{"compound": "vacuum-separated ZrO2 (110) slab containing 3 cation planes and constructed from the nonpolar orthorhombic structure (space group Pbcn)", "system": "indexing cell: 5.0 × 5.6 × 5.2 Å, adsorbates: none", "method": "HSE06 on r2SCAN+rVV10 geometries", "remark": "this method missed its lab check; the Pbcn crystal isn't quite a minimum; it may have no barrier to the lower form; only metastable; the k-mesh can miss a band edge", "ionisation energy (from the bulk band edge, mean of both faces) [eV]": 7.36}
{"compound": "a free-standing (001) film of 6 cation layers cut from polar orthorhombic (Pca21) HfO2", "system": "polar axis c, with 4 H2O taken up on each face and 1 × (H⁺ taken off on the positive face and H⁺ added on the negative face) per 26 Å² cell", "method": "HSE06 on r2SCAN+rVV10 geometries", "remark": "not checked against measurements; some molecules are loosely bound and turn easily; sensitive to the arrangement of H; the k-mesh can miss a band edge", "ionisation energy (polarization's positive face) [eV]": 7.39, "ionisation energy (polarization's negative face) [eV]": 7.32, "electron affinity (polarization's positive face) [eV]": 1.39, "electron affinity (polarization's negative face) [eV]": 1.32, "theoretical band gap (counting any surface states) [eV]": 6.0}
{"compound": "free-standing Hf0.5Zr0.5O2 slab (parent phase: monoclinic P21/c, orientation: (100), cation layers: 6)", "system": "Hf/Zr on alternate atomic planes, both surfaces substituted, each with 1 × (3 O → 2 N) per 27 Å² cell", "method": "HSE06 on r2SCAN+rVV10 geometries", "remark": "not checked against measurements; the k-mesh can miss a band edge", "ionisation energy (mean of both faces) [eV]": 6.12, "electron affinity (mean of both faces) [eV]": 2.36, "theoretical band gap (counting any surface states) [eV]": 3.8}
{"compound": "free-standing (01-11) film of 4 cation layers cut from hexagonal (P-3m1) La2O3", "system": "indexing cell: 3.9 × 3.9 × 6.1 Å, adsorbates: none", "method": "HSE06 on r2SCAN+rVV10 geometries", "remark": "this method missed its lab check; the k-mesh can miss a band edge", "ionisation energy (from the bulk band edge, mean of both faces) [eV]": 5.77}